Calculated properties

We ran r²SCAN on B on Si's site with added H near the interface of HfO2/SiO2 on Si0.75Ge0.25(001) strained to Si (depth 3.1 Å in Si₀.₇₅Ge₀.₂₅ from interface 1, upper Si₀.₇₅Ge₀.₂₅(001)/SiO₂ interface) (remark: one site in one model; not checked against measurements) and found that its passivation reaction energy relative to H₂ molecules, with the Fermi level at Si₀.₇₅Ge₀.₂₅ midgap (negative if exothermic) is 0.56 eV.

We ran HSE06 on the N_O-H complex near the amorphous Al₂O₃/bixbyite In₂O₃(001) interface (site in bixbyite In₂O₃, depth 7.2 Å, origin at interface 1) (remark: one site in one model; not checked against measurements) and found that its passivation reaction energy Er w.r.t. molecular H₂, with the Fermi level midway between the VBM and CBM of In₂O₃ in the bixbyite structure (negative values exothermic) is -1.47 eV.